DFT results

BaMg (space group P4/mmm), (110)-oriented surface, 12.2 Å film | rMS-RPBEl | specific surface energy: 0.37 J/m^2
Ruddlesden-Popper dibarium stannate (space group I4/mmm), (100)-oriented surface, 10.4 Å film | HSE12 | ionization energy: 5.19 eV
Pd2AgCu3, (101) film, about 8 Å thick ({310} on the underlying cubic axes), with Li for the outermost Cu | HISS | density of electronic states g(E) within roughly 0.2 eV on either side of the Fermi level: 0.208 states/eV per atom
ScAuO3 (space group Cmmm), neutral Au interstitial, 30-atom cell | HSE06 | calculated largest energy gap near the Fermi level: 0.254 eV | calculated HOMO-LUMO energy gap ΔEHL: 0.000 eV | total spin moment per cell: 1 μB | maximum spin magnetic moment on a single atom: 0.268 μB
B₂Ni₃Sc (space group Imma), neutral V_Ni (4-fold site), 36-atom cell | HSE06 | density of electronic states g(E) within roughly 0.4 eV on either side of the Fermi level: 0.333 states/eV per atom
magnesium selenide (MgSe) (space group R3m), I_Se (site 3 of 3), 1 in 12 | r²SCAN+D3(BJ) | total spin moment per cell: 1 μB | maximum spin magnetic moment on a single atom: 0.030 μB
Cl₂FRb (space group P4/mmm), neutral V_Cl, 32-atom cell | LDA | total spin moment per cell: 1 μB | maximum spin magnetic moment on a single atom: 0.648 μB
PV₃ (space group I4̄) | PET-OMat-S (machine-learned potential) | volume per atom: 12.9 A^3/atom
SbBrCl3 (space group P1), I substituting for Br (site 1 of 2), 1 in 6 | HSE06+D3(BJ) (remark: doubtful) | calculated largest energy gap near the Fermi level: 1.974 eV
AuCoSn₆ (space group R3̄), Pd_Au, 1 in 4 | optB88-vdW | density of electronic states g(E) within roughly 0.4 eV on either side of the Fermi level: 0.561 states/eV per atom
rutile germanium(IV) oxide (space group P4₂/mnm), Se_Ge, 1 in 16 | HISS | calculated largest energy gap near the Fermi level: 3.943 eV | calculated HOMO-LUMO energy gap ΔEHL: 3.943 eV [experiment: undoped GeO2 (rutile, P42/mnm): band gap = 4.68 eV]
Ga₃LaMg₉ (space group P1̄), Pb_Mg (12-fold site), 1 in 18 | r²SCAN+SOC | density of electronic states g(E) within roughly 0.4 eV on either side of the Fermi level: 0.386 states/eV per atom
MoSeTe (space group P6₃mc), 2D sheet, 1 layer | rev-vdW-DF2 (remark: doubtful) | CBM depth below vacuum: 4.39 eV
stishovite (SiO2) (space group P42/mnm) | PBEsol | B0: 294 GPa [experiment: bulk modulus = 298 GPa (rutile, 300 K)]
Br₆SeTl₂ (space group I4/m), (101)-oriented surface, 11.8 Å film | PBEsol | calculated band gap: 1.68 eV
orthorhombic Pt₃Si | r²SCAN+SOC | calculated band gap: 0.00 eV
RbSb (space group P2₁2₁2₁), (100)-oriented surface, 10.8 Å film | r²SCAN | specific surface energy: 0.34 J/m^2
ReS₄W (space group Pmmn) | r²SCAN+rVV10 | volume per atom: 17.9 A^3/atom
Ca₃CrN₃ (space group Cmcm), (001)-oriented surface, 7.5 Å film | r²SCAN (remark: doubtful: the cells may be in different spin or electronic states, so their differences needn't come from the stated change) | net magnetization: 0.05 Bohr magnetons per atom
In₂Mg₆N (space group Fm3̄m) | optB86b-vdW (remark: doubtful: it includes the strain energy of another functional's geometry) | enthalpy of formation: -0.30 eV per atom
MgMnCu2S4 (space group I-42m), (100) surface, 13.3 Å film | r²SCAN | net magnetization: 0.47 Bohr magnetons per atom
In₂S₅Zn₂ (space group R3m), Br_S (next to 1 Zn), 1 in 20 | HSE06+D3(BJ) | calculated largest energy gap near the Fermi level: 0.884 eV | calculated HOMO-LUMO energy gap ΔEHL: 0.000 eV [experiment: undoped In2S5Zn2 (IIIa, R3m): band gap = 2.65 eV (77 K, direct, E perpendicular to c, reflection)]
Al₅GaMn₄ (space group C2/m) | BLYP | density of electronic states g(E) within roughly 0.2 eV on either side of the Fermi level: 0.589 states/eV per atom | spin polarization near the Fermi level: -25.86 % | maximum spin magnetic moment on a single atom: 2.303 μB
hexagonal magnesium diboride, Cr_Mg, 1 in 8 | r²SCAN | unit cell dimension a: 3.055 angstrom | cell length c: 3.447 angstrom | mean dopant-site bond length (CN = 12): 2.428 angstrom | volume change per atom: -2.633 %